- Al6Co (space group I4/mmm, tetragonal), (1 0 0) face, 4.2 Å thick film: optB88-vdW work function 4.0 eV
- WVS4 (space group C2/m), sheet, 1 layer: PBE+rVV10L near-Fermi-level density of states (DOS, window half-width ≈ 0.2 eV) 0.513 states/eV per atom
- NbWTe4 (space group P-6m2), Sb substituting for Nb, 1 in 4: DFT-LDA near-Fermi-level density of states (DOS, window half-width ≈ 0.4 eV) 0.331 states/eV per atom
- MoS2, isolated sheet, at an in-plane biaxial strain of +1.5%: DFT (PBE) conduction band minimum below the vacuum level 4.3 eV
- β-Y2Si2O7 (space group C2/m), Ga substituting for Si, 25% Ga: DFT (PBEsol) net spin magnetization integrated over the cell 0.999 μB, maximum local spin moment 0.335 μB
- CuAu3 (space group P4/mmm, tetragonal), (1 1 0) face, 6.1 Å thick film: DFT (PBEsol) near-Fermi-level density of states (DOS, window half-width ≈ 0.2 eV) 0.358 states/eV per atom
- NbTaC2 (space group P-6m2, hexagonal), (11-20) face, 7.6 Å thick film: DFT (PBEsol) work function 3.9 eV
- ScLiSn (space group F-43m), neutral Sn vacancy, 24-atom cell, from the pure elements: DFT (PBE) formation energy E_f 3.4 eV